reaction Ir(EtCp)(chd)* → Ir(chd)* + (EtCp)* on Ir(111) precovered with 5.6 NH per nm², 1.61 nm² cell, chd: 1,3-cyclohexadiene by harmonic transition-state theory on rev-vdW-DF2 (remark: this method missed its lab check on clean surfaces' barriers; the layer rearranges into a lower form than its reference; counts from the reactant's rearranged layer; the top may be too high, as its layer is in a higher form than the reactant's; the search may have missed a lower arrangement of the layer; the path may rise further; only an estimate, as no saddle converged; may be too fast, as any rise to the separated fragments isn't counted) → log10 of the forward rate coefficient in s⁻¹ at 200 °C -3.2, log10 of the forward rate coefficient in s⁻¹ at 300 °C -0.4, log10 of the forward rate coefficient in s⁻¹ at 400 °C 1.6
MoO$_2$Br$_2$(a) → MoOBr$_2$(a) + O(a) on the Mo(110) surface with a preadsorbed boron density of 23.2 atoms/nm², 1.12 nm² cell by harmonic transition-state theory on RPBE//rev-vdW-DF2 (remark: a ligand has nearly left the adsorbed molecule; may be too fast, as any rise to the separated fragments isn't counted) → log10 of the forward rate coefficient in s⁻¹ at 200 °C 11.0, log10 of the forward rate coefficient in s⁻¹ at 300 °C 11.3, log10 of the forward rate coefficient in s⁻¹ at 400 °C 11.5
dissociation of adsorbed RhCl3 into adsorbed RhCl2 and Cl on Si-precovered Rh(111) (9.9 Si atoms per nm²), 1.01 nm² cell by harmonic transition-state theory on optB88-vdW//rev-vdW-DF2 (remark: the same calculation in rev-vdW-DF2 missed its lab check on clean surfaces' barriers; a bond is so stretched that an adsorbate may be little more than its pieces; it may split as it lands; may be too fast, as any rise to the separated fragments isn't counted) → log10 of the forward rate coefficient in s⁻¹ at 200 °C 9.8, log10 of the forward rate coefficient in s⁻¹ at 300 °C 10.3, log10 of the forward rate coefficient in s⁻¹ at 400 °C 10.6
the reaction Ru(acac)2(CO)2* + O* → Ru(acac)2(CO)* + CO2* on Ru(0001) precovered with 5.0 O per nm², 1.59 nm² cell, acac: acetylacetonate by harmonic transition-state theory on RPBE//rev-vdW-DF2 (remark: the barrier may be too low, as DFT didn't follow the whole path; DFT didn't follow the whole path; may be too fast, as any rise to the separated fragments isn't counted) → log₁₀(k$_1$/s⁻¹), forward step, per site with θ = 1 for each adsorbed reactant, T = 200 °C -4.0, log₁₀(k$_1$/s⁻¹), forward step, per site with θ = 1 for each adsorbed reactant, T = 300 °C -1.1, log₁₀(k$_1$/s⁻¹), forward step, per site with θ = 1 for each adsorbed reactant, T = 400 °C 1.0
bond scission in Co(CO)$_4$* to give Co(CO)$_3$* and CO* on Si-terminated CoSi$_2$(111) with a pre-existing Cl adlayer of 8.1 atoms per nm², 1.12 nm² cell by harmonic transition-state theory on optB88-vdW//rev-vdW-DF2 (remark: the same calculation in rev-vdW-DF2 missed its lab check on clean surfaces' barriers; the surface itself rearranges; may be too fast, as any rise to the separated fragments isn't counted) → log10 of the forward rate coefficient in s⁻¹ at 200 °C 1.9, log10 of the forward rate coefficient in s⁻¹ at 300 °C 4.0, log10 of the forward rate coefficient in s⁻¹ at 400 °C 5.5, log10 of the probability of reaction per impinging gas molecule at 300 °C, provided the layer does not block it -9.0